Computed values

ordered MgSe<sub>0.75</sub>Te<sub>0.25</sub> [P3m1] was studied in WC, where its directional harmonic mean hole mass ⟨1/m<sub>h</sub>*⟩⁻¹ equals 0.496 m_e.
Al2 Ga1 N4 Sc1 [Pm] was studied in PBEsol (remark: doubtful), where its directional harmonic mean hole mass ⟨1/m<sub>h</sub>*⟩⁻¹ equals 1.494 m_e.
K2TiCl4Br2 [Imm2] was studied in PBEsol (remark: doubtful), where its directional harmonic mean hole mass ⟨1/m<sub>h</sub>*⟩⁻¹ equals 0.900 m_e.
Cd2 Mg1 Se2 Te1 [P3m1] was studied in PBE+D3, where its directional harmonic mean hole mass ⟨1/m<sub>h</sub>*⟩⁻¹ equals 0.268 m_e.
Within optB88-vdW, ordered Mg<sub>0.5</sub>Cd<sub>0.5</sub>Te [P3m1] is found to have a directional harmonic mean hole mass ⟨1/m<sub>h</sub>*⟩⁻¹ of 0.296 m_e.
A sheet of Bi4Sb2Se9 was studied in PBE, where its directional harmonic mean hole mass ⟨1/m<sub>h</sub>*⟩⁻¹ equals 0.801 m_e.
Within r2SCAN, lead scandium tantalate [P4/mmm] (remark: doubtful) is found to have a directional harmonic mean hole mass ⟨1/m<sub>h</sub>*⟩⁻¹ of 0.518 m_e.
Within LDA, O2 Sn1 Zn1 [P2<sub>1</sub>/m] is found to have a directional harmonic mean hole mass ⟨1/m<sub>h</sub>*⟩⁻¹ of 1.037 m_e.
Within PBE, Mg1 S1 Se1 Zn1 [P3m1] (biaxial ε<sub>∥</sub> = -1.5%, (0001) plane) is found to have a directional harmonic mean hole mass ⟨1/m<sub>h</sub>*⟩⁻¹ of 0.525 m_e, an E<sub>strain</sub> of 3.583 meV atom⁻¹ and an avg. in-plane stress (+ = tension) of -1.584 GPa.
Within PBE, ordered Mg<sub>0.2</sub>Zn<sub>0.8</sub>O [Cm] is found to have a directional harmonic mean hole mass ⟨1/m<sub>h</sub>*⟩⁻¹ of 0.544 m_e.
K3 Nb2 O9 Ta1 [P4/mmm] (+1.12% [001]/[110] shear strain) was studied in PBEsol (remark: doubtful), where its directional harmonic mean hole mass ⟨1/m<sub>h</sub>*⟩⁻¹ equals 1.507 m_e.
Within PBEsol, Lu1 O7 Si2 Y1 [C2/m] is found to have a directional harmonic mean hole mass ⟨1/m<sub>h</sub>*⟩⁻¹ of 2.679 m_e and an energy relative to the C2 ordering of 0.161 meV atom⁻¹.
PbSnO3 [P4mm] was studied in MS2 (remark: doubtful), where its directional harmonic mean hole mass ⟨1/m<sub>h</sub>*⟩⁻¹ equals 0.953 m_e.
ordered In<sub>0.25</sub>Ga<sub>0.75</sub>Se [P3m1] was studied in LDA, where its directional harmonic mean hole mass ⟨1/m<sub>h</sub>*⟩⁻¹ equals 0.154 m_e.
Within PBEsol, potassium trifluorostannate(II) [Pm-3m] is found to have a directional harmonic mean hole mass ⟨1/m<sub>h</sub>*⟩⁻¹ of 0.209 m_e, a Hill shear modulus of 13.62 GPa, a Young's modulus (Voigt–Reuss–Hill average) of 37.05 GPa, an elastic constant C<sub>11</sub> of 90.08 GPa and an elastic constant C<sub>12</sub> of 21.06 GPa.
Within PBE, scandium aluminate [C2/m] (remark: doubtful) is found to have a directional harmonic mean hole mass ⟨1/m<sub>h</sub>*⟩⁻¹ of 2.211 m_e.
Within PBE, tungsten trioxide [P-42<sub>1</sub>m] (biaxial ε<sub>∥</sub> = -1.2%, (001) plane) (remark: doubtful) is found to have a directional harmonic mean hole mass ⟨1/m<sub>h</sub>*⟩⁻¹ of 1.670 m_e.
Within rev-vdW-DF2, Mo2 Se3 Te5 W2 [P3m1] (biaxial ε<sub>∥</sub> = -1.6%, (0001) plane) (remark: doubtful) is found to have a directional harmonic mean hole mass ⟨1/m<sub>h</sub>*⟩⁻¹ of 0.764 m_e.
ordered ZnS<sub>0.8</sub>Se<sub>0.2</sub> [I-4m2] (biaxial ε<sub>∥</sub> = -1.2%, (001) plane) was studied in r2SCAN, where its directional harmonic mean hole mass ⟨1/m<sub>h</sub>*⟩⁻¹ equals 0.407 m_e, its E<sub>strain</sub> equals 1.772 meV atom⁻¹ and its avg. in-plane stress (+ = tension) equals -0.518 GPa.
ordered Mg<sub>0.25</sub>Cd<sub>0.75</sub>S [Amm2] was studied in PBEsol, where its directional harmonic mean hole mass ⟨1/m<sub>h</sub>*⟩⁻¹ equals 0.383 m_e.
C1 Cs1 N1 [Amm2] was studied in LDA, where its directional harmonic mean hole mass ⟨1/m<sub>h</sub>*⟩⁻¹ equals 1.764 m_e.
YSc2InN4 [P2/m] (+1% uniaxial strain along [001], other dimensions held) was studied in PBEsol, where its directional harmonic mean hole mass ⟨1/m<sub>h</sub>*⟩⁻¹ equals 0.404 m_e, its E<sub>strain</sub> equals 1.406 meV atom⁻¹ and its σ (uniaxial, tension positive) equals 3.574 GPa.
Within PBE, ordered Ge<sub>0.5</sub>Si<sub>0.5</sub>O<sub>2</sub> [Pmn2<sub>1</sub>] (under biaxial strain of +2.4% in the (001) plane, other dimensions fixed) is found to have a directional harmonic mean hole mass ⟨1/m<sub>h</sub>*⟩⁻¹ of 1.411 m_e.
Within rSCAN, B2 N1 P1 [P-6m2] (at 3 GPa) is found to have a directional harmonic mean hole mass ⟨1/m<sub>h</sub>*⟩⁻¹ of 0.114 m_e.
tetragonal germanium dioxide (biaxial ε<sub>∥</sub> = -1%, (001) plane) was studied in LAK, where its directional harmonic mean hole mass ⟨1/m<sub>h</sub>*⟩⁻¹ equals 1.327 m_e, its E<sub>strain</sub> equals 2.789 meV atom⁻¹ and its avg. in-plane stress (+ = tension) equals -4.227 GPa.
Within PBE, SrAl2ZrO6 [P4/mmm] (at 4 GPa) is found to have a directional harmonic mean hole mass ⟨1/m<sub>h</sub>*⟩⁻¹ of 0.788 m_e.
As1 In6 P5 [Pm] was studied in PBEsol, where its directional harmonic mean hole mass ⟨1/m<sub>h</sub>*⟩⁻¹ equals 0.081 m_e.
Hf1 Ni1 Si1 [F-43m] was studied in PBEsol, where its directional harmonic mean hole mass ⟨1/m<sub>h</sub>*⟩⁻¹ equals 0.711 m_e, its Hill shear modulus equals 94.04 GPa, its Young's modulus (Voigt–Reuss–Hill average) equals 237.7 GPa, its elastic constant C<sub>11</sub> equals 294.1 GPa and its elastic constant C<sub>12</sub> equals 104.8 GPa.
sodium hexafluoroindate [Fm-3m] was studied in PBEsol (remark: doubtful), where its directional harmonic mean hole mass ⟨1/m<sub>h</sub>*⟩⁻¹ equals 2.864 m_e.
Bi1 Cu1 O2 [Immm] was studied in PBEsol, where its directional harmonic mean hole mass ⟨1/m<sub>h</sub>*⟩⁻¹ equals 1.298 m_e.
Hf1 O6 Sr2 Zr1 [Amm2] was studied in PBEsol (remark: doubtful), where its directional harmonic mean hole mass ⟨1/m<sub>h</sub>*⟩⁻¹ equals 1.343 m_e.
SnSi5 [Cmc21] was studied in LDA (remark: doubtful: the gap is so narrow that the bands may be inverted), where its directional harmonic mean hole mass ⟨1/m<sub>h</sub>*⟩⁻¹ equals 0.287 m_e.